First-principles data

With harmonic transition-state theory on rev-vdW-DF2, we obtain for cyclo[CH(CH<sub>2</sub>CH<sub>3</sub>)CH<sub>2</sub>CH<sub>2</sub>CH<sub>2</sub>CH<sub>2</sub>CH<sub>2</sub>]* → cyclo[C(CH<sub>2</sub>CH<sub>3</sub>)CH<sub>2</sub>CH<sub>2</sub>CH<sub>2</sub>CH<sub>2</sub>CH<sub>2</sub>]* + H* on Mo(321) (remark: this method missed its lab check on barriers) a log10 of the forward rate constant in s⁻¹ (200 °C) of 6.2, a log10 of the forward rate constant in s⁻¹ (300 °C) of 7.4, a log10 of the forward rate constant in s⁻¹ (400 °C) of 8.2, a log10 of the backward rate constant in s⁻¹ (300 °C, per site at unit coverages) of 2.2 and a log10 of the reaction probability per collision from the gas (300 °C) of -1.6.

Calculations on the reaction Pt(PF<sub>3</sub>)<sub>3</sub>* → Pt(PF<sub>3</sub>)<sub>2</sub>* + PF<sub>3</sub>* on Si-terminated PtSi(011) (axes b < a < c) with harmonic transition-state theory on rev-vdW-DF2 (remark: this method missed its lab check on barriers) yield a log10 of the forward rate constant in s⁻¹ (200 °C) of 9.7, a log10 of the forward rate constant in s⁻¹ (300 °C) of 10.4, a log10 of the forward rate constant in s⁻¹ (400 °C) of 10.8 and a log10 of the backward rate constant in s⁻¹ (300 °C, per site at unit coverages) of 7.6.

Calculations on the reaction TiCpCl* → TiCl* + (Cp)* on N/Ti-terminated TiN(100) with harmonic transition-state theory on RPBE//rev-vdW-DF2 yield a log10 of the forward rate constant in s⁻¹ (200 °C) of -8.7, a log10 of the forward rate constant in s⁻¹ (300 °C) of -4.7, a log10 of the forward rate constant in s⁻¹ (400 °C) of -1.9 and a log10 of the backward rate constant in s⁻¹ (300 °C, per site at unit coverages) of 11.8.

With harmonic transition-state theory on optB88-vdW//rev-vdW-DF2, we obtain for the elementary step *AlH(N(CH<sub>3</sub>)<sub>3</sub>) → *AlH + *N(CH<sub>3</sub>)<sub>3</sub> on the Al termination of RuAl(100) (remark: the same calculation in rev-vdW-DF2 missed its lab check on barriers; no saddle was found on the path) a log10 of the forward rate constant in s⁻¹ (200 °C) of 12.2, a log10 of the forward rate constant in s⁻¹ (300 °C) of 12.6, a log10 of the forward rate constant in s⁻¹ (400 °C) of 12.9 and a log10 of the backward rate constant in s⁻¹ (300 °C, per site at unit coverages) of 9.5.

Calculations on Ta(NH<sub>3</sub>)F<sub>3</sub>* isomerization to Ta(NH<sub>2</sub>)(HF)F<sub>2</sub>* on ε-TaN(10-11) (N termination) with harmonic transition-state theory on rev-vdW-DF2 (remark: this method missed its lab check on barriers; the saddle has no imaginary mode on a rigid slab; a lower path, on which other bonds change too, may exist) yield a log10 of the forward rate constant in s⁻¹ (200 °C) of -7.0, a log10 of the forward rate constant in s⁻¹ (300 °C) of -3.5, a log10 of the forward rate constant in s⁻¹ (400 °C) of -1.0 and a log10 of the backward rate constant in s⁻¹ (300 °C) of 5.5.

Calculations on the reaction Ru(Cp)* + O* → Ru(cyclo[CCHCHCHCH])* + OH* on Ru(10-15) with harmonic transition-state theory on RPBE//rev-vdW-DF2 (remark: the barrier may be far too high, as the path may not begin at the reactant's lowest pose) yield a log10 of the forward rate constant in s⁻¹ (200 °C, per site at unit coverages) of -2.6, a log10 of the forward rate constant in s⁻¹ (300 °C, per site at unit coverages) of 0.1, a log10 of the forward rate constant in s⁻¹ (400 °C, per site at unit coverages) of 2.0 and a log10 of the backward rate constant in s⁻¹ (300 °C, per site at unit coverages) of 4.6.

With harmonic transition-state theory on optB88-vdW//rev-vdW-DF2, we obtain for the reaction CCHCHCCHC* → CCHCHC* + CHC* on Rh(111) precovered with 3.0 I per nm² (1.01 nm² cell) (remark: the same calculation in rev-vdW-DF2 missed its lab check on clean surfaces' barriers) a log10 of the forward rate constant in s⁻¹ (200 °C) of -3.8, a log10 of the forward rate constant in s⁻¹ (300 °C) of -0.8, a log10 of the forward rate constant in s⁻¹ (400 °C) of 1.3 and a log10 of the backward rate constant in s⁻¹ (300 °C, per site at unit coverages) of 0.8.

With harmonic transition-state theory on optB88-vdW//rev-vdW-DF2, we obtain for CF<sub>3</sub>C(O)<sub>2</sub>CHC(CF<sub>3</sub>)O* → CHC(CF<sub>3</sub>)O* + CF<sub>3</sub>C(O)O* on Ir(111) (remark: the same calculation in rev-vdW-DF2 missed its lab check on barriers) a log10 of the forward rate constant in s⁻¹ (200 °C) of 11.6, a log10 of the forward rate constant in s⁻¹ (300 °C) of 11.9, a log10 of the forward rate constant in s⁻¹ (400 °C) of 12.1 and a log10 of the backward rate constant in s⁻¹ (300 °C, per site at unit coverages) of 3.2.

Calculations on splitting of chemisorbed CH<sub>3</sub>CH<sub>2</sub>CH into adsorbed CH<sub>3</sub>CH<sub>2</sub>C and a hydrogen adatom on Al-terminated θ-CuAl<sub>2</sub>(001) with harmonic transition-state theory on RPBE//rev-vdW-DF2 (remark: the surface itself rearranges) yield a log10 of the forward rate constant in s⁻¹ (200 °C) of 0.5, a log10 of the forward rate constant in s⁻¹ (300 °C) of 2.8, a log10 of the forward rate constant in s⁻¹ (400 °C) of 4.4 and a log10 of the backward rate constant in s⁻¹ (300 °C, per site at unit coverages) of 4.8.

With harmonic transition-state theory on rev-vdW-DF2, we obtain for the reaction Al(CH3CH(CH2)CH3)F2* → AlF2* + CH3CH(CH2)CH3* on Al/Co-terminated CoAl(110) (remark: this method missed its lab check on barriers; an earlier saddle may be higher; no saddle was found on the path) a log10 of the forward rate constant in s⁻¹ (200 °C) of 12.1, a log10 of the forward rate constant in s⁻¹ (300 °C) of 12.4, a log10 of the forward rate constant in s⁻¹ (400 °C) of 12.6, a log10 of the backward rate constant in s⁻¹ (300 °C, per site at unit coverages) of 9.5 and a log10 of the reaction probability per collision from the gas (300 °C) of 0.0.

Calculations on the reaction of adsorbed HF with adsorbed O to form adsorbed OH and adsorbed F on tungsten (110) with harmonic transition-state theory on RPBE//rev-vdW-DF2 yield a log10 of the forward rate constant in s⁻¹ (200 °C, per site at unit coverages) of 10.6, a log10 of the forward rate constant in s⁻¹ (300 °C, per site at unit coverages) of 10.8, a log10 of the forward rate constant in s⁻¹ (400 °C, per site at unit coverages) of 10.9 and a log10 of the backward rate constant in s⁻¹ (300 °C, per site at unit coverages) of 11.0.

With harmonic transition-state theory on r2SCAN+rVV10//rev-vdW-DF2, we obtain for the reaction SiCl2CH3* → SiClCH3* + Cl* on Si-terminated ZrSi2(021) (axes c < a < b) (remark: the same calculation in rev-vdW-DF2 missed its lab check on barriers; the barrier may be too low, as DFT didn't follow the whole path) a log10 of the forward rate constant in s⁻¹ (200 °C) of 6.5, a log10 of the forward rate constant in s⁻¹ (300 °C) of 7.6, a log10 of the forward rate constant in s⁻¹ (400 °C) of 8.3 and a log10 of the backward rate constant in s⁻¹ (300 °C, per site at unit coverages) of 2.2.

Calculations on the formation of SiOC(CH<sub>3</sub>)(CHC(CH<sub>3</sub>)(O))* and CH<sub>3</sub>* from Si(CH<sub>3</sub>)(OC(CH<sub>3</sub>)(CHC(CH<sub>3</sub>)(O)))* on the (111) surface of copper with harmonic transition-state theory on RPBE//rev-vdW-DF2 yield a log10 of the forward rate constant in s⁻¹ (200 °C) of 1.0, a log10 of the forward rate constant in s⁻¹ (300 °C) of 3.2, a log10 of the forward rate constant in s⁻¹ (400 °C) of 4.7 and a log10 of the backward rate constant in s⁻¹ (300 °C, per site at unit coverages) of 11.2.

With harmonic transition-state theory on r2SCAN+rVV10//rev-vdW-DF2, we obtain for H atom transfer from adsorbed MoH<sub>2</sub> to the Si-terminated Mo<sub>5</sub>Si<sub>3</sub>(110) surface, leaving MoH* (remark: the same calculation in rev-vdW-DF2 missed its lab check on barriers) a log10 of the forward rate constant in s⁻¹ (200 °C) of 13.0, a log10 of the forward rate constant in s⁻¹ (300 °C) of 13.1, a log10 of the forward rate constant in s⁻¹ (400 °C) of 13.1 and a log10 of the backward rate constant in s⁻¹ (300 °C, per site at unit coverages) of 12.4.

Calculations on the reaction AlH(N(CH3)2)2* → Al(N(CH3)2)2* + H* on Al/Sc-terminated Al3Sc(111) with harmonic transition-state theory on r2SCAN+rVV10//rev-vdW-DF2 (remark: the same calculation in rev-vdW-DF2 missed its lab check on barriers) yield a log10 of the forward rate constant in s⁻¹ (200 °C) of 10.9, a log10 of the forward rate constant in s⁻¹ (300 °C) of 11.4, a log10 of the forward rate constant in s⁻¹ (400 °C) of 11.7, a log10 of the backward rate constant in s⁻¹ (300 °C, per site at unit coverages) of 9.0 and a log10 of the reaction probability per collision from the gas (300 °C) of 0.0.

With harmonic transition-state theory on RPBE//rev-vdW-DF2, we obtain for the decomposition of chemisorbed or physisorbed CH<sub>3</sub>CH(CH<sub>3</sub>)NC(CH<sub>3</sub>)N to surface-bound CH<sub>3</sub>C(CH<sub>3</sub>)NC(CH<sub>3</sub>)N and H on Co/Si-terminated CoSi(100) a log10 of the forward rate constant in s⁻¹ (200 °C) of 9.4, a log10 of the forward rate constant in s⁻¹ (300 °C) of 10.1, a log10 of the forward rate constant in s⁻¹ (400 °C) of 10.7 and a log10 of the backward rate constant in s⁻¹ (300 °C, per site at unit coverages) of 11.2.